DFT results

Eu2CoSi2O7 in P-421m by r²SCANh → net magnetic moment 0.92 μB/atom
Sc3NiAl5 in P-62m by DFT-r2SCAN → volume 17.6 Å³/atom